At the optB86b-vdW level, 2H-WSeS (space group P63mc) shows a theoretical density of 8.48 g/cm^3 and a signed distance to the hull of all other phases (positive above) of 6 meV/atom.
At the r²SCAN level, the (103) surface of VCu (space group P4/nmm) shows a γ_surf of 2.26 J/m^2.
According to r2SCAN+U, FeMnCaO₄ (space group P-6) has a maximum on-site magnetic moment of 3.93 μ_B, a magnetisation μ_0M of 0.15 T and an energy gain of the FM state over the most stable alternative spin configuration of -76 meV per magnetic atom.
According to r²SCAN, lanthanum monoxide (space group P4/nmm) (remark: the magnetic order is undecided) has a net magnetic moment μ of 0.06 μB per atom.
At the r²SCAN level, the NbHfC₂(001) surface (space group P4/nmm) (remark: on (001), O next to Nb, H to C) shows a H₂O dissociated-state energy with the fragments next to each other (r2SCAN meta-GGA) of -0.50 eV.
According to DD-RSH-CAM with spin-orbit coupling, Cu2InAlSe3S (space group P1) has a computed E_g of 2.10 eV.
According to r2SCAN+rVV10, ordered In₀.₅Ga₀.₅As (space group Pmn2₁) has an atomic volume of 25.2 Å3/atom.
According to r²SCAN, the InCuIrCoHf₃Sb₂(10-14) surface (space group P3m1) (no spin) (remark: may be polar) has a γ_surf of 1.84 J/m^2.
According to r²SCAN, AlAu (space group C2/m) has a net magnetic moment μ of 0.00 μB per atom.
At the r2SCANh level, CrRu15GaGe15 (space group R3) shows a computed E_g of 0.45 eV.
At the r²SCAN level, Al₂Pd (space group Fm-3m) shows an atomic volume of 17.1 Å3/atom.
According to r²SCAN, RhFe₆NiSr₈O₂₄ (space group P4/mmm) has an atomic volume of 11.3 Å3/atom.
At the r²SCAN level, WTa₃ (space group Immm) shows a theoretical density of 17.30 g/cm^3, a signed distance to the hull of all other phases (positive above) of -2 meV/atom, an E_coh of 8.02 eV per atom and a total density of states (TDOS) at E_F of 0.86 per eV per atom.
At the r²SCAN level, CuNaTe (space group P6₃/mmc) shows a formation energy from the elements of -0.60 eV per atom.
At the the study of doping limits (r2SCAN+rVV10, against HSE06's band edges) level, pyrite-type MgSe₂ shows an E_F − E_V at the p-type doping limit of -0.12 eV, an n-type Fermi-level pinning position below the conduction band edge of 0.79 eV and a doping limit (lesser of n-type and p-type) of -0.12 eV.
According to r²SCAN, zinc zirconate (space group R3c) has an atomic volume of 11.7 Å3/atom.